First-principles data

formula  system  functional  remark  initial-state Ga 1s binding energy relative to the average for gallium in the defect-free film [eV]  initial-state gallium 1s core-electron binding energy minus that of the same atom without the defect [eV]
amorphous In-Ga oxide (In:Ga = 1:1)  Ga atom (neighbours O at 1.82, 1.84 and 1.88 Å; H at 1.56 Å; nearest metal Ga at 2.98 Å; 1.56 Å from the defect) at an O vacancy holding one H (charge -1; as H on metal; the missing O was bonded to 2 In and 1 Ga; nearest metals Ga at 1.9 Å, In at 2.3 Å, In at 2.5 Å, In at 3.6 Å and Ga at 3.7 Å)  r2SCAN  not checked against measurements; a learned potential made the glass; it may ionize in a larger cell; metals trap two of the electrons, and in HSE06 such forms are almost never as stable as charge +1; without the cell's charged background, about 0.2 eV higher per unit of positive charge; with the core hole its sign may differ  0.07  0.15
amorphous InGaZnO4 (cooled at 3 K/ps)  Ga atom (bonded to 4 O; 3.96 Å from the defect) at interstitial H (charge +1; as a hydroxyl; nearest metals Ga at 2.4 Å, Zn at 2.5 Å, In at 2.6 Å, In at 3.1 Å and Zn at 3.1 Å)  r2SCAN  not checked against measurements; a learned potential made the glass; without the cell's charged background, about 0.2 eV higher per unit of positive charge; with the core hole its sign may differ  0.27  0.06
amorphous In-Ga oxide (In:Ga = 1:5)  Ga atom (bonded to 6 O; 3.62 Å from the defect) at an O vacancy (charge +2; the missing O was bonded to 3 Ga; nearest metals Ga at 1.9 Å, Ga at 1.9 Å, Ga at 2.0 Å, Ga at 3.5 Å and Ga at 3.6 Å)  r2SCAN  not checked against measurements; a learned potential made the glass; without the cell's charged background, about 0.2 eV higher per unit of positive charge; with the core hole its sign may differ  0.01  0.31
In-Ga-O in the amorphous phase (In:Ga at. ratio 1:2)  Ga atom (bonded to 4 O; 3.22 Å from the defect) at an O vacancy holding two H (charge 0; as two H on metals; the missing O was bonded to 3 Ga; nearest metals Ga at 1.9 Å, Ga at 2.3 Å, Ga at 2.4 Å, Ga at 2.9 Å and Ga at 3.0 Å)  r2SCAN  not checked against measurements; a learned potential made the glass; with the core hole its sign may differ  -0.26  0.09
Ga-Zn-O in the amorphous phase (Ga:Zn at. ratio 2:1)  Ga atom (bonded to 4 O; 3.78 Å from the defect) at an O vacancy (charge +2; the missing O was bonded to 3 Ga; nearest metals Ga at 2.0 Å, Ga at 2.5 Å, Ga at 3.1 Å, Ga at 3.5 Å and Ga at 3.5 Å)  r2SCAN  not checked against measurements; a learned potential made the glass; without the cell's charged background, about 0.2 eV higher per unit of positive charge; with the core hole its sign may differ  -0.09  0.03
In-Ga-Zn oxide (amorphous, 1:4:1 metal atomic ratio)  Ga atom (bonded to 4 O; 3.66 Å from the defect) at an O vacancy (charge 0; the missing O was bonded to 2 Ga and 1 Zn; nearest metals Ga at 1.6 Å, Zn at 1.7 Å, Ga at 2.2 Å, Ga at 2.6 Å and In at 3.3 Å)  r2SCAN  not checked against measurements; a learned potential made the glass; with the core hole its sign may differ  0.14  0.24
In-Ga-Zn oxide (amorphous, 2:3:1 metal atomic ratio)  Ga atom (bonded to 5 O; 3.64 Å from the defect) at an O vacancy with one H 2.9 Å away (charge -1; as H on metal; the missing O was bonded to 1 In and 2 Ga; the metals nearest to the vacant site are Ga at 1.4 Å, Ga at 1.6 Å, In at 2.2 Å, Ga at 2.8 Å and Ga at 3.5 Å)  r2SCAN  not checked against measurements; a learned potential made the glass; metals trap two of the electrons, and in HSE06 such forms are almost never as stable as charge +1; without the cell's charged background, about 0.2 eV higher per unit of positive charge; with the core hole its sign may differ  -0.51  0.02
Ga-Zn-O in the amorphous phase (Ga:Zn at. ratio 1:1)  Ga atom (with a share of the trapped electrons; neighbours O at 1.87, 1.89 and 2.10 Å; nearest metal Ga at 2.55 Å; 1.47 Å from the defect) at an O vacancy (charge 0; the missing O was bonded to 2 Ga and 1 Zn; nearest metals Ga at 1.5 Å, Ga at 1.7 Å, Ga at 3.5 Å, Ga at 3.6 Å and Zn at 3.6 Å)  r2SCAN  not checked against measurements; a learned potential made the glass; includes a lasting rearrangement of the glass; with the core hole its sign may differ  0.60  0.35
In-Ga-Zn oxide (amorphous, 1:3:6 metal atomic ratio)  Ga atom (bonded to 4 O; to 5 O without the defect; 3.11 Å from the defect) at an O vacancy holding two H (charge +2; as one H on metal and a hydroxyl; the missing O was bonded to 3 In and 1 Zn; nearest metals In at 2.2 Å, In at 2.4 Å, Zn at 2.5 Å, In at 3.1 Å and In at 3.2 Å)  r2SCAN  not checked against measurements; a learned potential made the glass; without the cell's charged background, about 0.2 eV higher per unit of positive charge; with the core hole its sign may differ  0.12  0.26
Ga-Zn-O in the amorphous phase (Ga:Zn at. ratio 5:1)  Ga atom (with a share of the trapped electrons; neighbours O at 1.87, 1.87 and 1.91 Å; nearest metal Ga at 2.41 Å; 1.45 Å from the defect) at an O vacancy (charge 0; the missing O was bonded to 2 Ga and 1 Zn; nearest metals Ga at 1.4 Å, Ga at 1.6 Å, Zn at 2.3 Å, Ga at 2.8 Å and Ga at 3.2 Å)  r2SCAN  not checked against measurements; a learned potential made the glass; with the core hole its sign may differ  0.00  0.19
amorphous Ga-Zn oxide (Ga:Zn = 1:5)  Ga atom (bonded to 4 O; 3.08 Å from the defect) at an O vacancy (charge +2; the missing O was bonded to 1 Ga and 3 Zn; nearest metals Zn at 2.2 Å, Zn at 2.4 Å, Zn at 2.8 Å, Ga at 2.9 Å and Ga at 3.1 Å)  r2SCAN  not checked against measurements; a learned potential made the glass; includes a lasting rearrangement of the glass; without the cell's charged background, about 0.2 eV higher per unit of positive charge; with the core hole its sign may differ  0.38  0.05
Ga-Zn-O in the amorphous phase (Ga:Zn at. ratio 1:2)  Ga atom (with a share of the trapped electrons; neighbours O at 1.89, 1.96 and 1.97 Å; nearest metal Zn at 2.41 Å; 5.71 Å from the defect) at interstitial H (charge -1; as a hydroxyl; nearest metals Zn at 2.2 Å, Zn at 2.4 Å, Zn at 2.4 Å, Zn at 2.5 Å and Zn at 2.6 Å)  r2SCAN  not checked against measurements; a learned potential made the glass; metals trap two of the electrons, and in HSE06 such forms are almost never as stable as charge +1; includes a lasting rearrangement of the glass; without the cell's charged background, about 0.2 eV higher per unit of positive charge; with the core hole its sign may differ  -0.06  -0.55